DFT results

| crystal | symmetry | case | method | remark | result |
|---|---|---|---|---|---|
| Rb3Ac2BiS6 | C2/m | F on S's site, site 8j at 0.23 0.34 0.71, in the growth that favours it most | r2SCAN+rVV10 with HSE06 band edges | - | formation energy at the VBM for charge state +1 -0.78 eV; formation energy at the VBM for charge state 0 1.68 eV; formation energy at the VBM for charge state -1 4.18 eV |
| GaSc$_3$Te$_6$ | No. 36 | Si$_{\mathrm{Ga}}$ center, at the allowed chemical potentials that minimize its formation energy | r2SCAN+rVV10 with HSE06 band edges | - | formation energy at the VBM for charge state +1 0.08 eV; formation energy at the VBM for charge state -1 1.63 eV |
| sperrylite (platinum diarsenide) | - | H$_{\mathrm{i}}$ center, at the allowed chemical potentials that minimize its formation energy | r2SCAN with HSE06 band edges | - | formation energy at the VBM for charge state +1 1.64 eV; formation energy at the VBM for charge state 0 2.25 eV; formation energy at the VBM for charge state -1 3.00 eV |
| MoFe2P12 | Pbcn | S on P's site, site 8d at 0.2 0.03 0.5, in the growth that favours it most | r2SCAN with HSE06 band edges | further charges may be stable | formation energy at the VBM for charge state +1 0.27 eV; formation energy at the VBM for charge state 0 0.89 eV |